First-principles data

rutile TiO<sub>2</sub> in No. 136, Tc<sub>Ti</sub> center, charge +1, spin 1, about C2 symmetry, nucleus: Ti with 6 O at 1.93 to 1.99 Å, 3.58 Å from the atom with the most spin, mean of 2 alike by DD-PBE0 on HSE06 geometries (remark: not checked against measurements) => quadrupole coupling eQVzz/h of ⁴⁷Ti -16.9 MHz